Calculations on monoclinic Mg1 O4 Sr1 (C2) with HSE yield an average bond length from Sr to its 8 closest atoms of 2.518 Å.